Relaxed structures from a DFT study of Cd on Ga's site in InGaAs2 (P-4m2)

They can include metastable forms and reference structures, such as a clean host or a free molecule. Learned potentials proposed many of the starting structures, and made any amorphous part.

A periodic cell (As128CdGa63In64, charge -1), relaxed in HSE06:
256
Lattice="-16.6389 0 11.8529 16.6389 0 11.8529 0 16.6389 -11.8529" pbc="T T T"
As 0.008 14.562 -10.254
Ga 2.079 14.513 -8.853
Ga -2.072 14.567 -8.89
As 2.08 16.514 -7.461
In -0.001 8.315 -5.923
In -4.156 12.481 -5.928
In 0.001 12.476 -5.92
In 4.158 12.476 -5.921
In 0.006 16.606 -5.92
In 4.153 16.606 -5.92
As -0.001 6.238 -4.327
As -4.161 10.4 -4.332
As -0.002 10.394 -4.327
As 4.16 10.394 -4.327
As -0.015 14.542 -4.308
As 4.174 14.542 -4.307
As -8.31 14.551 -4.342
As -4.157 14.559 -4.332
As 8.316 14.559 -4.332
Ga 2.079 6.227 -2.95
Ga -6.24 10.399 -2.963
Ga -2.082 10.394 -2.96
Ga 2.079 10.392 -2.958
Ga 6.24 10.394 -2.96
Ga -2.086 14.546 -2.95
Ga -6.235 14.557 -2.967
Ga 2.079 14.552 -2.96
Ga 10.394 14.557 -2.967
Ga 6.244 14.546 -2.95
As -2.08 8.317 -1.594
As 2.079 8.315 -1.59
As -6.241 12.479 -1.594
As -2.088 12.469 -1.585
As 2.079 12.473 -1.59
As 6.246 12.469 -1.585
As -10.383 16.625 -1.619
As -6.234 16.637 -1.6
As 10.393 16.637 -1.6
In -0.034 4.153 -0.007
In -8.315 8.324 0.007
In -4.159 8.316 0.001
In -0.001 8.311 0.008
In 4.159 8.311 0.008
In 8.317 8.315 0.001
In -12.48 12.489 0.007
In -8.321 12.483 0
In -4.165 12.474 0.007
In -0.002 12.477 0.002
In 4.161 12.477 0.002
In 8.324 12.474 0.007
In 12.48 12.483 0.001
As -0.123 2.081 1.536
As -4.214 2.08 1.588
As -8.32 6.238 1.595
As -4.158 6.236 1.594
As 0.007 6.237 1.6
As 4.152 6.237 1.599
As 8.316 6.236 1.594
As -12.481 10.398 1.595
As -8.321 10.404 1.599
As -4.16 10.395 1.599
As 0 10.401 1.596
As 4.158 10.4 1.596
As 8.318 10.395 1.599
As 12.479 10.403 1.599
As -12.487 14.562 1.6
As -8.322 14.562 1.594
As -4.16 14.56 1.595
As 0 14.561 1.594
As 4.159 14.561 1.594
As 8.319 14.559 1.595
As 12.482 14.562 1.594
Ga -2.126 2.079 2.925
Cd 2.08 2.078 2.965
Ga -10.401 6.238 2.963
Ga -6.238 6.235 2.96
Ga -2.072 6.232 2.963
Ga 6.231 6.231 2.963
Ga 2.08 6.285 2.999
Ga -10.404 10.401 2.965
Ga -6.24 10.399 2.963
Ga -2.077 10.396 2.967
Ga 2.079 10.429 2.968
Ga 6.235 10.396 2.967
Ga 10.399 10.399 2.963
Ga 14.562 10.402 2.966
Ga -10.407 14.566 2.963
Ga -6.243 14.562 2.96
Ga -2.079 14.56 2.964
Ga 2.079 14.571 2.964
Ga 6.238 14.559 2.964
Ga 10.402 14.562 2.96
As -2.077 0.008 4.326
As -6.241 4.158 4.331
As -2.077 4.151 4.326
As 6.236 4.151 4.326
As -10.401 8.319 4.331
As -6.236 8.318 4.327
As -2.078 8.316 4.332
As 6.236 8.316 4.332
As 10.395 8.318 4.328
As 2.079 8.372 4.338
As -14.56 12.426 4.338
As -10.403 12.481 4.332
As -6.245 12.479 4.327
As -2.08 12.479 4.332
As 2.079 12.501 4.335
As 6.238 12.479 4.332
As 10.403 12.479 4.328
As 14.562 12.482 4.332
As 2.079 4.283 4.39
In -4.151 -0.001 5.918
In 8.31 -0.001 5.919
In -12.48 4.158 5.932
In -8.318 4.162 5.924
In -4.151 4.16 5.919
In 0.006 4.193 5.932
In 4.152 4.192 5.932
In 8.309 4.16 5.919
In 12.476 4.162 5.925
In -12.48 8.315 5.93
In -8.315 8.325 5.919
In -4.157 8.317 5.926
In 0.001 8.323 5.933
In 4.158 8.322 5.933
In 8.315 8.317 5.926
In 12.474 8.325 5.92
In -8.324 12.481 5.926
In -4.165 12.474 5.92
In -0.001 12.484 5.931
In 4.159 12.484 5.931
In 8.324 12.473 5.92
In -4.163 16.637 5.925
In 8.322 16.636 5.924
As -12.481 2.08 7.527
As -8.313 2.08 7.515
As -4.155 2.079 7.516
As 0.003 2.08 7.501
As 4.156 2.08 7.501
As 8.313 2.079 7.516
As 12.472 2.08 7.516
As -12.48 6.238 7.526
As -8.311 6.247 7.511
As -4.158 6.238 7.521
As 8.316 6.238 7.521
As 12.469 6.247 7.512
As -0.015 6.256 7.545
As 4.173 6.256 7.545
As -8.32 10.4 7.52
As -4.161 10.398 7.521
As -0.002 10.404 7.526
As 4.161 10.405 7.526
As 8.319 10.398 7.521
As -4.17 14.551 7.511
As -0.001 14.561 7.526
As 4.159 14.561 7.526
Ga -14.56 2.08 8.907
Ga -10.392 2.079 8.886
Ga -6.232 2.079 8.884
Ga -2.068 2.079 8.876
Ga 2.079 2.08 8.872
Ga 6.226 2.079 8.877
Ga 10.39 2.079 8.885
Ga 14.55 2.079 8.886
Ga -10.388 6.245 8.877
Ga -6.235 6.241 8.886
Ga 2.079 6.247 8.893
Ga 10.394 6.241 8.886
Ga 14.546 6.245 8.877
Ga -2.086 6.251 8.902
Ga 6.244 6.252 8.903
Ga -6.241 10.399 8.889
Ga -2.082 10.404 8.893
Ga 2.079 10.407 8.895
Ga 6.24 10.404 8.894
Ga -2.093 14.553 8.877
Ga 2.079 14.572 8.903
Ga 6.252 14.553 8.877
As -10.383 4.174 10.233
As 14.541 4.174 10.234
As -2.098 16.624 10.234
As -2.079 -0.001 10.254
As 2.08 0.001 10.252
As 6.237 -0.001 10.254
As -14.559 4.157 10.278
As -6.235 4.161 10.253
As -2.079 4.159 10.253
As 2.079 4.159 10.252
As 6.237 4.159 10.254
As 10.393 4.161 10.253
As -10.401 8.317 10.258
As -6.241 8.319 10.258
As -2.088 8.328 10.268
As 2.079 8.326 10.263
As 6.247 8.328 10.268
As 10.4 8.32 10.259
As -6.24 12.478 10.258
As -2.08 12.481 10.258
As 2.079 12.484 10.263
As 6.238 12.481 10.258
In -12.447 0.007 11.846
In -8.316 0.001 11.846
In -4.156 0 11.849
In 0.001 0 11.848
In 4.158 0 11.848
In 8.314 -0.001 11.85
In 12.475 0.001 11.846
In 16.605 0.008 11.846
In -12.446 4.153 11.846
In -8.317 4.159 11.846
In -4.156 4.159 11.849
In 0.001 4.16 11.848
In 4.157 4.16 11.848
In 8.314 4.159 11.849
In 12.475 4.158 11.846
In -4.166 8.324 11.859
In -0.003 8.322 11.855
In 4.161 8.322 11.855
In -0.001 12.489 11.861
As -12.356 2.08 13.388
As -8.267 2.08 13.441
As -4.138 2.08 13.445
As 0.005 2.08 13.445
As 4.153 2.08 13.445
As 8.296 2.079 13.445
As -4.16 6.239 13.447
As -0.001 6.237 13.446
As 4.158 6.237 13.446
As 0 10.398 13.449
Ga -10.355 2.079 14.778
Ga -6.21 2.08 14.812
Ga -2.068 2.08 14.816
Ga 2.079 2.08 14.817
Ga 6.226 2.079 14.817
Ga 10.368 2.079 14.812
Ga -6.243 6.235 14.813
Ga -2.08 6.239 14.816
Ga 2.079 6.227 14.816
Ga 2.079 10.369 14.82
As -10.403 0.007 16.179
As -6.239 0 16.184
As -2.078 0 16.186
As 2.079 0.006 16.188
As 6.237 0 16.186
As 10.398 0 16.183
As -6.239 4.159 16.184
As -2.078 4.159 16.186
As 2.079 4.153 16.188
As 6.236 4.159 16.186
As -2.08 8.319 16.184
As 2.079 8.297 16.187
In -0.001 0.002 17.785
In 4.159 0.001 17.785
In -0.001 4.158 17.785
As 0 2.08 19.38
As 2.079 0.003 22.131

A periodic cell (As128CdGa63In64, charge -1), relaxed in DD-r2SCAN (8% exact exchange):
256
Lattice="-16.578 0 11.8196 16.578 0 11.8196 0 16.578 -11.8196" pbc="T T T"
As 0.007 14.508 -10.219
Ga -2.066 14.513 -8.865
Ga 2.072 14.456 -8.828
As 2.072 16.45 -7.445
In 0 8.283 -5.905
In -4.142 12.435 -5.911
In 0.001 12.429 -5.904
In 4.142 12.429 -5.904
In 0.005 16.544 -5.905
In 4.138 16.544 -5.905
As 0 6.215 -4.309
As -4.145 10.362 -4.316
As -0.002 10.355 -4.311
As 4.145 10.355 -4.311
As -8.281 14.498 -4.325
As -4.143 14.506 -4.317
As -0.015 14.488 -4.293
As 4.158 14.488 -4.293
As 8.286 14.506 -4.317
Ga -6.217 10.361 -2.955
Ga -2.074 10.356 -2.951
Ga 6.218 10.356 -2.951
Ga -6.212 14.504 -2.959
Ga 2.072 14.498 -2.953
Ga 10.355 14.504 -2.959
Ga 2.072 6.204 -2.939
Ga 2.072 10.353 -2.949
Ga -2.079 14.493 -2.943
Ga 6.222 14.493 -2.943
As -2.072 8.287 -1.593
As 2.072 8.284 -1.587
As -6.218 12.433 -1.593
As -2.081 12.424 -1.584
As 2.072 12.427 -1.589
As 6.224 12.424 -1.584
As -10.345 16.563 -1.616
In -0.034 4.139 -0.005
In -8.284 8.294 0.007
In -4.144 8.285 0.001
In -0.001 8.281 0.009
In 4.145 8.281 0.009
In 8.287 8.285 0.001
In -12.433 12.442 0.009
In -8.291 12.437 0.001
In -4.15 12.429 0.007
In -0.003 12.433 0.001
In 4.146 12.433 0.001
In 8.293 12.429 0.007
In 12.434 12.437 0.001
As -0.129 2.072 1.535
As -4.202 2.072 1.588
As -8.291 6.215 1.594
As -4.144 6.214 1.594
As 0.007 6.215 1.6
As 4.136 6.215 1.6
As 8.287 6.214 1.594
As -12.435 10.358 1.595
As -8.29 10.365 1.599
As -4.145 10.357 1.599
As 0 10.364 1.595
As 4.143 10.364 1.595
As 8.288 10.357 1.599
As 12.433 10.365 1.599
As -12.442 14.508 1.6
As -8.291 14.509 1.594
As -4.144 14.507 1.594
As 0 14.51 1.592
As 4.143 14.51 1.592
As 8.287 14.507 1.594
As 12.434 14.509 1.594
Ga -2.122 2.072 2.918
Cd 2.072 2.072 2.955
Ga -6.216 6.213 2.952
Ga -2.066 6.21 2.955
Ga 6.209 6.21 2.955
Ga 2.072 6.266 2.992
Ga -10.366 10.362 2.958
Ga -6.217 10.361 2.955
Ga -2.069 10.36 2.958
Ga 2.072 10.395 2.959
Ga 6.212 10.36 2.958
Ga 10.361 10.361 2.955
Ga 14.509 10.362 2.958
Ga -10.369 14.513 2.955
Ga -6.219 14.51 2.952
Ga -2.071 14.508 2.955
Ga 2.072 14.521 2.955
Ga 6.214 14.508 2.955
Ga 10.362 14.51 2.952
As -2.071 0.007 4.31
As -6.22 4.144 4.315
As -2.071 4.137 4.31
As 6.214 4.137 4.31
As -10.363 8.288 4.316
As -6.214 8.289 4.312
As -2.07 8.288 4.316
As 2.072 8.346 4.322
As 6.213 8.288 4.316
As 10.357 8.289 4.312
As -14.506 12.376 4.322
As -10.365 12.435 4.316
As -6.221 12.434 4.312
As -2.071 12.435 4.316
As 6.215 12.435 4.316
As 10.364 12.434 4.312
As 14.508 12.435 4.316
As 2.072 12.459 4.319
As 2.072 4.273 4.375
In -4.137 -0.001 5.901
In -12.435 4.143 5.918
In -8.289 4.147 5.909
In -4.137 4.145 5.901
In 8.28 4.145 5.901
In 12.432 4.147 5.909
In 0.005 4.178 5.915
In 4.138 4.178 5.915
In -12.434 8.283 5.914
In -8.285 8.294 5.903
In -4.141 8.288 5.909
In 0.001 8.294 5.916
In 4.142 8.294 5.916
In 8.285 8.288 5.909
In 12.428 8.294 5.903
In -8.293 12.435 5.909
In -4.15 12.428 5.903
In 0 12.44 5.914
In 4.143 12.44 5.914
In 8.293 12.428 5.903
In -4.146 16.576 5.909
In 8.289 16.576 5.909
As -12.435 2.072 7.513
As -8.284 2.072 7.499
As -4.141 2.072 7.497
As 0.002 2.072 7.481
As 4.141 2.072 7.481
As 8.284 2.072 7.497
As 12.427 2.072 7.499
As -12.435 6.215 7.511
As -8.281 6.225 7.494
As -4.143 6.216 7.503
As -0.015 6.234 7.527
As 4.158 6.234 7.527
As 8.286 6.216 7.503
As 12.424 6.225 7.494
As -8.289 10.362 7.503
As -4.145 10.361 7.503
As -0.002 10.368 7.509
As 4.145 10.368 7.509
As 8.289 10.36 7.503
As -4.154 14.498 7.494
As 0 14.508 7.511
As 4.143 14.508 7.511
Ga -2.06 2.072 8.849
Ga 2.072 2.072 8.844
Ga 6.204 2.072 8.849
Ga -14.506 2.072 8.885
Ga -10.354 2.072 8.864
Ga -6.209 2.072 8.859
Ga 10.352 2.072 8.859
Ga 14.497 2.072 8.864
Ga -10.349 6.222 8.853
Ga -6.212 6.218 8.861
Ga -2.079 6.23 8.876
Ga 2.072 6.225 8.866
Ga 6.222 6.23 8.876
Ga 10.355 6.218 8.861
Ga 14.492 6.222 8.853
Ga -6.217 10.361 8.865
Ga -2.074 10.366 8.869
Ga 2.072 10.369 8.87
Ga 6.218 10.366 8.869
Ga -2.086 14.5 8.853
Ga 2.072 14.518 8.881
Ga 6.229 14.5 8.853
As -6.211 -0.001 10.221
As -2.071 0.001 10.219
As 2.072 0.001 10.217
As 6.214 0.001 10.219
As 10.354 -0.001 10.221
As -14.506 4.141 10.249
As -6.211 4.146 10.221
As -2.071 4.144 10.219
As 2.072 4.143 10.216
As 6.214 4.144 10.219
As 10.354 4.146 10.221
As -10.344 4.159 10.203
As 14.488 4.159 10.203
As -10.362 8.287 10.227
As -6.218 8.289 10.226
As -2.081 8.298 10.235
As 2.072 8.295 10.23
As 6.224 8.298 10.235
As 10.361 8.289 10.226
As -6.217 12.433 10.226
As -2.072 12.436 10.227
As 2.072 12.438 10.232
As 6.216 12.436 10.227
As -2.09 16.563 10.203
In -12.401 0.006 11.815
In -8.285 0.001 11.814
In -4.139 0 11.815
In 0.001 0.001 11.812
In 4.142 0.001 11.812
In 8.282 0 11.815
In 12.428 0.001 11.814
In 16.544 0.006 11.815
In -12.401 4.139 11.815
In -8.285 4.143 11.814
In -4.139 4.144 11.815
In 0.001 4.144 11.812
In 4.142 4.144 11.812
In 8.282 4.144 11.815
In 12.428 4.143 11.814
In -4.15 8.294 11.827
In -0.003 8.29 11.821
In 4.146 8.29 11.821
In -0.001 12.442 11.828
As -12.306 2.072 13.355
As -8.232 2.072 13.408
As -4.12 2.072 13.411
As 0.007 2.072 13.409
As 4.137 2.072 13.409
As 8.263 2.072 13.411
As -4.144 6.215 13.414
As 0 6.213 13.412
As 4.143 6.213 13.412
As 0 10.358 13.414
Ga -10.313 2.072 14.738
Ga -6.184 2.072 14.771
Ga -2.058 2.072 14.775
Ga 2.072 2.072 14.775
Ga 6.201 2.072 14.775
Ga 10.327 2.072 14.771
Ga -6.218 6.213 14.772
Ga -2.071 6.215 14.775
Ga 2.072 6.202 14.775
Ga 6.214 6.215 14.775
Ga 2.072 10.328 14.779
As -10.364 0.007 16.129
As -6.214 0.001 16.135
As -2.069 0.001 16.138
As 2.072 0.007 16.14
As 6.212 0.001 16.138
As 10.357 0.001 16.135
As -6.214 4.144 16.135
As -2.069 4.144 16.138
As 2.072 4.137 16.14
As 6.212 4.144 16.138
As -2.071 8.288 16.136
As 2.072 8.264 16.138
In -8.298 -0.001 17.721
In 0 0.002 17.737
In 4.143 0.002 17.737
In 0 4.143 17.737
As 0.001 2.072 19.333
As 2.072 0.003 22.069

A periodic cell (As128CdGa63In64, charge -1), relaxed in r2SCAN:
256
Lattice="-16.6121 0 11.8449 16.6121 0 11.8449 0 16.6121 -11.8449" pbc="T T T"
As 0.007 14.538 -10.24
Ga -2.07 14.543 -8.884
Ga 2.076 14.486 -8.846
As 2.076 16.484 -7.463
In 0 8.3 -5.918
In -4.15 12.46 -5.924
In 0.001 12.455 -5.916
In 4.151 12.455 -5.916
In 0.006 16.578 -5.918
In 4.146 16.578 -5.918
As 0 6.227 -4.317
As -4.154 10.383 -4.324
As -0.002 10.376 -4.319
As 4.154 10.376 -4.319
As -8.297 14.528 -4.334
As -4.152 14.536 -4.325
As -0.015 14.518 -4.301
As 4.167 14.518 -4.301
As 8.303 14.536 -4.325
Ga -6.23 10.383 -2.961
Ga -2.079 10.377 -2.957
Ga 2.076 10.374 -2.956
Ga 6.23 10.377 -2.957
Ga -6.225 14.534 -2.965
Ga 2.076 14.528 -2.96
Ga 10.377 14.534 -2.965
Ga 2.076 6.217 -2.945
Ga -2.083 14.522 -2.949
Ga 6.235 14.522 -2.949
As -2.077 8.304 -1.597
As 2.076 8.301 -1.592
As -2.085 12.45 -1.589
As 6.237 12.45 -1.589
As -6.231 12.459 -1.598
As 2.076 12.453 -1.594
As -10.366 16.598 -1.621
In -0.035 4.147 -0.005
In -8.302 8.311 0.007
In -4.152 8.302 0.001
In -0.002 8.298 0.009
In 4.153 8.298 0.009
In 8.304 8.302 0.001
In -12.459 12.468 0.009
In -8.308 12.463 0.001
In -4.159 12.454 0.007
In -0.003 12.458 0.002
In 4.154 12.458 0.001
In 8.311 12.454 0.007
In 12.46 12.463 0.001
As -0.128 2.077 1.541
As -4.211 2.077 1.592
As -8.308 6.228 1.598
As -4.152 6.227 1.599
As 0.007 6.227 1.605
As 4.145 6.227 1.605
As 8.304 6.227 1.599
As -12.461 10.38 1.599
As -8.307 10.387 1.603
As -4.153 10.379 1.603
As 0 10.386 1.599
As 4.151 10.386 1.599
As 8.305 10.379 1.603
As 12.459 10.387 1.603
As -12.467 14.538 1.605
As -8.308 14.539 1.599
As -4.152 14.537 1.598
As 0 14.54 1.596
As 4.151 14.54 1.596
As 8.304 14.537 1.598
As 12.46 14.539 1.599
Ga -2.127 2.077 2.924
Cd 2.076 2.076 2.961
Ga -6.229 6.226 2.958
Ga -2.07 6.223 2.961
Ga 6.222 6.223 2.961
Ga 2.076 6.279 2.999
Ga -10.387 10.384 2.964
Ga -6.23 10.383 2.961
Ga -2.073 10.382 2.964
Ga 2.076 10.417 2.966
Ga 6.225 10.382 2.964
Ga 10.382 10.383 2.961
Ga 14.539 10.384 2.964
Ga -10.39 14.543 2.961
Ga -6.231 14.54 2.958
Ga -2.075 14.538 2.961
Ga 6.227 14.538 2.961
Ga 10.383 14.54 2.958
Ga 2.076 14.551 2.961
As -2.075 0.008 4.318
As -2.075 4.145 4.318
As 6.227 4.145 4.318
As -6.233 4.152 4.323
As -10.385 8.305 4.324
As -6.226 8.306 4.32
As -2.074 8.304 4.324
As 6.226 8.304 4.324
As 10.378 8.306 4.32
As 2.076 8.364 4.33
As -14.536 12.402 4.33
As -10.386 12.461 4.324
As -6.234 12.46 4.32
As -2.076 12.46 4.324
As 2.076 12.485 4.327
As 6.227 12.461 4.324
As 10.386 12.46 4.32
As 14.538 12.461 4.324
As 2.076 4.281 4.382
In -4.145 -0.001 5.914
In -12.46 4.151 5.93
In -8.306 4.155 5.921
In -4.145 4.154 5.914
In 0.006 4.187 5.927
In 4.146 4.187 5.927
In 8.297 4.154 5.914
In 12.457 4.155 5.921
In -12.46 8.3 5.927
In -8.302 8.311 5.915
In -4.15 8.305 5.921
In 0.001 8.311 5.929
In 4.151 8.311 5.929
In 8.302 8.305 5.921
In 12.454 8.311 5.915
In -8.31 12.46 5.921
In -4.159 12.454 5.915
In 0 12.465 5.927
In 4.152 12.465 5.927
In 8.31 12.454 5.915
In -4.155 16.61 5.921
In 8.306 16.61 5.921
As -12.461 2.077 7.53
As -8.301 2.077 7.516
As -4.149 2.077 7.514
As 0.003 2.077 7.497
As 4.149 2.077 7.497
As 8.301 2.077 7.514
As 12.452 2.077 7.516
As -12.46 6.227 7.528
As -8.297 6.238 7.511
As -4.152 6.229 7.52
As -0.015 6.247 7.544
As 4.167 6.247 7.544
As 8.303 6.229 7.52
As 12.449 6.238 7.511
As -8.306 10.383 7.52
As -4.154 10.382 7.52
As -0.002 10.389 7.526
As 4.154 10.389 7.526
As 8.306 10.382 7.52
As -4.163 14.528 7.511
As 0 14.538 7.528
As 4.152 14.538 7.528
Ga -14.536 2.077 8.904
Ga -10.375 2.077 8.882
Ga -6.222 2.077 8.878
Ga -2.065 2.077 8.868
Ga 2.076 2.077 8.863
Ga 6.216 2.077 8.868
Ga 10.374 2.077 8.878
Ga 14.527 2.077 8.882
Ga -10.37 6.235 8.872
Ga -6.225 6.231 8.88
Ga -2.083 6.243 8.896
Ga 2.076 6.238 8.885
Ga 6.234 6.243 8.896
Ga 10.377 6.231 8.88
Ga 14.522 6.235 8.872
Ga -6.23 10.383 8.884
Ga -2.079 10.388 8.888
Ga 2.076 10.391 8.889
Ga 6.23 10.388 8.888
Ga -2.09 14.53 8.872
Ga 2.076 14.548 8.9
Ga 6.242 14.53 8.872
As -6.224 -0.001 10.241
As -2.075 0.001 10.24
As 2.076 0.001 10.237
As 6.227 0.001 10.24
As 10.375 -0.001 10.241
As -10.366 4.168 10.224
As -6.224 4.155 10.241
As -2.075 4.153 10.24
As 2.076 4.152 10.237
As 6.227 4.153 10.24
As 10.375 4.155 10.241
As 14.518 4.168 10.224
As -10.384 8.304 10.248
As -6.231 8.306 10.247
As 10.383 8.306 10.247
As -6.23 12.459 10.247
As -2.077 12.461 10.248
As 6.228 12.461 10.248
As -2.095 16.598 10.224
As -14.536 4.15 10.27
As -2.085 8.315 10.256
As 2.076 8.312 10.251
As 6.237 8.315 10.256
As 2.076 12.464 10.253
In -12.426 0.006 11.84
In -8.302 0.001 11.839
In -4.148 0 11.841
In 0.001 0.001 11.837
In 4.15 0.001 11.837
In 8.299 0 11.841
In 12.454 0.001 11.839
In 16.577 0.007 11.84
In -12.426 4.147 11.84
In -8.302 4.152 11.839
In -4.147 4.153 11.841
In 0.001 4.153 11.837
In 4.15 4.153 11.837
In 8.299 4.153 11.841
In 12.454 4.152 11.839
In -0.003 8.307 11.846
In 4.154 8.307 11.846
In -4.159 8.311 11.852
In -0.002 12.468 11.854
As -12.332 2.077 13.386
As -8.249 2.077 13.437
As -4.128 2.077 13.441
As 0.007 2.077 13.439
As 4.145 2.077 13.439
As 8.28 2.077 13.441
As -4.152 6.228 13.443
As 0 6.226 13.441
As 4.151 6.226 13.441
As 0 10.38 13.444
Ga -10.333 2.077 14.769
Ga -6.196 2.077 14.802
Ga -2.062 2.077 14.806
Ga 2.076 2.077 14.806
Ga 6.214 2.077 14.806
Ga 10.348 2.077 14.802
Ga -6.231 6.226 14.803
Ga -2.075 6.227 14.806
Ga 2.076 6.214 14.806
Ga 6.227 6.228 14.806
Ga 2.076 10.349 14.811
As -10.386 0.008 16.163
As -6.227 0.001 16.168
As -2.073 0.001 16.171
As 2.076 0.007 16.173
As 6.225 0.001 16.171
As 10.379 0.001 16.168
As 2.076 4.146 16.173
As -6.227 4.152 16.168
As -2.073 4.152 16.171
As 6.225 4.152 16.171
As -2.076 8.305 16.169
As 2.076 8.281 16.172
In -8.315 -0.001 17.759
In 0 0.002 17.775
In 4.152 0.002 17.775
In 0 4.151 17.775
As 0.001 2.077 19.375
As 2.076 0.003 22.115
